* amorphous In-Ga-Zn oxide (In:Ga:Zn = 2:1:2), O atom (bonded to 1 In, 1 Ga and 1 Zn; 2.72 Å from the defect) at an O vacancy holding one H (charge -1; as H on metal; the missing O was bonded to 2 In and 2 Zn; nearest metals Zn at 2.0 Å, In at 2.1 Å, In at 2.3 Å, Zn at 2.4 Å and Ga at 2.7 Å): LAK on r2SCAN geometries (remark: such values missed their lab check; a learned potential made the glass; it may ionize in a larger cell; metals trap two of the electrons, and in HSE06 such forms are almost never as stable as charge +1) ¹⁷O quadrupole coupling constant (C_Q) 5.18 MHz
* lone Ir ad-atom directly on AlN(10-10), with no layer in between: r2SCAN+rVV10 shortest interatomic distance to N at the top of the lowest hopping barrier 1.99 angstrom, height h at the TS of the most favorable hop, above the top atom of the clean surface 1.81 angstrom, Bader charge at the saddle point of the lowest-barrier hop -0.42 e, magnitude of the adatom's Hirshfeld spin moment at the transition state of the lowest-barrier hop 0.95 μ_B
* polar orthorhombic (Pca21) Hf0.5Zr0.5O2 with Sm on 6.25% of the cation sites and compensating vacancies on 1.56% of the O sites, stress-free, one quasi-random Hf15Zr15Sm2O63 cell: DFT (PBEsol) (remark: not checked against measurements) mean electronic dielectric constant 5.27
* niobium subcarbide (P-3m1, No. 164), at the r2SCAN equilibrium geometry: r2SCAN + Boltzmann transport with a constant mean free path (remark: not checked against measurements; the lattice has imaginary phonons at 295 K in one or more functionals) Δρ_⊥/ρ_0 (orbital, averaged over three axes, Bλ = 100 T·nm) 2.8 %, Δρ_⊥/ρ_0 (orbital, averaged over three axes, Bλ = 1000 T·nm) 87 %, orbital magnetoresistance with field parallel to current (average of three axes, B times mean free path = 100 T nm) 1.9 %, orbital magnetoresistance with field parallel to current (average of three axes, B times mean free path = 1000 T nm) 43 %
* wurtzite AlN with Gd on 16.7% of the cation sites, (0001) film at +2% biaxial strain, one quasi-random Al40Gd8N48 cell, single domain: r2SCAN meta-GGA (remark: the same calculation in r2SCAN+rVV10 missed its lab check) out-of-plane d33,f of a substrate-clamped film 7.10 pm/V
* titania (P42/mnm, No. 136), [001](010) slip, interlayer distance across the slip plane: 0.90 Å: HSE06 on r2SCAN geometries (remark: not checked against measurements; the crystal is soft or unstable, so it depends on the cell's height) unstable stacking fault energy γ_usf with in-plane relaxation also allowed 1675 mJ/m²
* tantalum nickel sulfide (Cmcm, No. 63), r2SCAN-optimized geometry with lattice parameters a < b < c: DFT (PBEsol) (remark: without dispersion, so weakly bound layers or chains may lie too far apart; it has a gap, or nearly one, in some functional, so may be no metal) ρλ along the a axis at constant λ 60.5 ×10⁻¹⁶ Ω m², ρ₀λ product along b (constant mean free path approximation) 1410 ×10⁻¹⁶ Ω m², (ρ₀λ)_c, constant mean free path 323 ×10⁻¹⁶ Ω m², ρ×λ figure of merit (constant mean free path, from the isotropic average of the conductivity tensor) 148 ×10⁻¹⁶ Ω m²
* atomic Cl adsorbed on Sc/Si-terminated ScSi(010) (axes c < a < b): rev-vdW-DF2 (remark: this method missed its lab check; the program warned about an electronic state) adsorption energy (negative values indicate binding) -4.83 eV, formation energy w.r.t. HCl(g) + H2(g) -2.56 eV
* 2-atom Pt nucleus on an Ag(111) substrate, most favorable adsorption geometry found, cluster unreacted with the surface: r2SCAN+rVV10 (remark: this method missed its lab check) average adatom–adatom binding energy per atom of the cluster, isolated-adatom reference (positive = attractive) 0.36 eV, E_(N−1) + E_1 − E_N (adsorbed clusters and isolated adatom) 0.71 eV, excess energy per atom relative to the bulk metal 1.71 eV, E_bind per atom, free-atom reference (positive = stable) 4.40 eV
* HZO (Pc, No. 7), hafnium monovacancy (V_{Hf}), atomically ordered alloy, global-minimum geometry for each charge state q: DD-r2SCAN (remark: not checked against measurements) relaxation volume (charge state -2, electron reservoir at the VBM) 5.5 Å3, relaxation volume at charge -2, Fermi level at the bottom of the conduction band 1.2 Å3, rate of change of the formation energy with equibiaxial tensile strain in (001), charge -2, Fermi level at the top of the valence band 18 meV/%, first derivative of the defect formation energy with respect to tensile strain, [100] uniaxial stress, q = -2, Fermi level pinned at the top of the valence band 87 meV/%
* amorphous InGaZnO4 (cooled at 270 K/ps), O atom (bonded to 1 In, 1 Ga and 1 Zn; 3.08 Å from the defect) at an O vacancy holding one H (charge +1; as H on metal; the missing O was bonded to 1 In, 1 Ga and 2 Zn; nearest metals Ga at 1.9 Å, In at 2.2 Å, Zn at 2.3 Å, Zn at 2.5 Å and Zn at 3.6 Å): LAK on r2SCAN geometries (remark: such values missed their lab check; a learned potential made the glass; includes a lasting rearrangement of the glass; the sign means little, as η is near 1) ¹⁷O quadrupole coupling constant (C_Q) 3.44 MHz
* threefold-coordinated N with a dangling bond (bonded to two Si and one Al) near Si3N4/Al0.25Ga0.75N interfaces on polar Al0.25Ga0.75N faces, 1.2 Å into the amorphous Si3N4 from interface 1, the metal face, (0001), of Al0.25Ga0.75N against Si3N4, total charge +1, reaction: N-H + H on an anion → bare N + H2: r2SCAN meta-GGA (remark: one path at one site in one model; an end point may not be fully relaxed; more than one step, with one saddle converged; a lower spin state wasn't relaxed; no saddle lies above both ends; not checked against measurements) activation barrier in the forward direction 4.17 eV
* (0001)-oriented α-Al2O3 with its surface hydroxylated to 15.3 bridging OH per nm², Cl atom (bonded to Si; one of 4 alike) of intact adsorbed Si2Cl6, adsorption density 0.73 nm⁻²: r2SCAN on r2SCAN+rVV10 geometries (remark: partly dissociated, with a bond stretched by over 18%; a bond of the surface opens) ground-state QTAIM charge of Cl -0.74 e, Bader charge of Cl with the core hole (hole charge included) 0.00 e, adsorbate Bader electron gain in the core-hole state (overstates charge transfer) 0.09, range of initial-state Cl 2p3/2 core-level shifts among like atoms (max − min) 0.38 eV
* Si3N4 (amorphous), reaction Si-N + NH3 → Si-NH2 + H-N of one molecule with one Si-N bond, bond selected as typical, Si–N distance 1.84 Å, first shell of 4 N for the attacked Si and 3 Si for the leaving N, Si–N–Si angles involving the bond 102°, 118°: rev-vdW-DF2 on r2SCAN+rVV10 geometries (remark: barely checked against measurements; a learned potential made the glass; other bonds change too; probably about 0.2 eV too low, to judge by coupled cluster on molecules; the highest of 2 saddles; the molecule is no longer intact at the start; a higher saddle may lie on the way) energy barrier relative to the most stable pre-reaction complex at the bond 0.48 eV
* tantalum mononitride (P-6m2, No. 187), free-standing wire, 0.61 nm across and running along [2-1-10],, periodic Ta4N4 cell of 8 atoms, current parallel to the wire, at 300 K: PBEsol on rescaled r2SCAN geometries (remark: not checked against measurements) Sharvin conductance 3.12 G₀, ballistic electrical conductance divided by cross-section area 0.831 ×10¹⁵ S/m², bulk-normalized ballistic conductance per area 17.9, fraction of bulk conductivity at the same constant scattering time 17.9, ballistic conductance fraction max(G↑, G↓)/(G↑ + G↓) 50 %
* rocksalt magnesia, oxygen-site nitrogen (N_{O}), defect density 1e20 cm-3, +1 charge state, 2 unpaired spins, electron-phonon scattering not included: r2SCAN + T-matrix and Boltzmann transport (remark: this method missed its lab check on dopants that give free carriers; the defect's scattering is probably a little low; leaves out scattering by the defect's spin or reorientation) average phonon-defect scattering rate at 2 THz due to force-constant changes only 2.3 ns⁻¹, average phonon-defect scattering rate at 3 THz due to force-constant changes only 13 ns⁻¹, average phonon-defect scattering rate at 4 THz due to force-constant changes only 41 ns⁻¹, average phonon-defect scattering rate at 6 THz due to force-constant changes only 110 ns⁻¹, average phonon-defect scattering rate at 8 THz due to force-constant changes only 120 ns⁻¹, average phonon-defect scattering rate at 12 THz due to force-constant changes only 130 ns⁻¹
* the reaction SiF2I2* → SiF2I* + I* on Si-terminated MnP-type RhSi(011) (axes b < a < c): RPBE//rev-vdW-DF2 (remark: the reactant is unbound in this method, so this means little) E_TS − E_IS, with the adsorbed reactant as initial state 0.26 eV
* gas-phase ion-pair formation e⁻ + ZnMe(OEt) → ZnMe⁻ + OEt⁺ (rearranged) + e⁻: CCSD(T)//ωB97X-D3(BJ) (remark: not checked against measurements) reaction threshold energy from thermochemistry at 0 K 9.39 eV
* model 2 of the a-SiO2/a-InGaZnO4 interface with a nearby O vacancy and added N, 1.3 Å into the a-InGaZnO4 from interface 2: r2SCAN meta-GGA (remark: one site in one model; a lower structure may be missing; includes a wider rearrangement of the stack; not checked against measurements) detachment energy of nitrogen as a free atom, with the charge state staying at +2 2.49 eV, E_b(N) at E_F = midgap of a-InGaZnO4 (vs. free N atom, E_b > 0 means bound) 2.49 eV, binding energy with respect to atomic N (positive = exothermic binding) at E_F = E_C of amorphous InGaZnO4 3.60 eV
* reaction Ru(CH3NC(CH3)NCH2)(Me-amd)(CO)2* → Ru(Me-amd)(CO)2* + CH3NC(CH3)NCH2* on Ru(10-11), Me-amd: N,N'-dimethylacetamidinate: harmonic transition-state theory on rev-vdW-DF2 (remark: this method missed its lab check on barriers) log10(k_1/s⁻¹), forward step, T = 200 °C 12.4, log10(k_1/s⁻¹), forward step, T = 300 °C 12.6, log10(k_1/s⁻¹), forward step, T = 400 °C 12.8, log10 of the reverse rate constant in s⁻¹ at 300 °C, per site at unit coverages 1.6
* PF3 adsorbed on the Rh (111) facet: r2SCAN+rVV10//rev-vdW-DF2 (remark: the same calculation in rev-vdW-DF2 missed its lab check; the slab's lower magnetic state isn't used) adsorption energy (negative values indicate binding) -2.28 eV, formation energy referenced to gas-phase HF, PH3 and H2 -3.67 eV
* bare Ir(111) surface, C atom (in C2H6N; bonded to 3 H and N; one of 2 alike) of the adsorbed product of the step SiMe3* → SiMe2* + Me* (earlier: SiMe3(NMe2) dissociates at its bond to NMe2), adsorption density 0.98 nm⁻²: r2SCAN ΔSCF on r2SCAN+rVV10 geometries (remark: not checked against measurements; the product may have lower forms) shift in carbon 1s binding energy, after adding the work function of the surface without adsorbate, from that of C bonded to 3 H and one N in N,N-dimethyltrimethylsilylamine vapour -0.69 eV, initial-state component of the C 1s chemical shift with respect to C with one N and 3 H neighbours in N,N-dimethyltrimethylsilylamine vapour, after addition of the pre-adsorption surface work function 1.99 eV, final-state component of the C 1s CLS vs C bonded to 3 H and N in Me3SiNMe2(g), with the adsorbate-free surface work function Φ added -2.68 eV
* H2 adsorbed on Al-terminated θ-CuAl2(001) precovered with 2.7 (Cp) per nm², simulation cell of 1.83 nm² in the surface plane: RPBE//rev-vdW-DF2 (remark: the same calculation in rev-vdW-DF2 missed its lab check on clean surfaces) adsorption energy (negative values indicate binding) 0.05 eV
* silicon (100)-(2×1) surface, dimer dangling bonds each saturated by one H, reaction Si-H* + MoO2Cl2 → Si-MoO2Cl* + HCl (ligand exchange on a hydrogen-ended surface), 1.18 nm² slab cell: r2SCAN+rVV10 (remark: not checked against measurements) ΔE_ads before reaction (negative if bound) -0.44 eV, E(separated products) − E(separated reactants) 0.67 eV, energy of reaction from isolated reactants to adsorbed products, before any product desorbs 0.43 eV, ΔE_des of the gaseous product 0.25 eV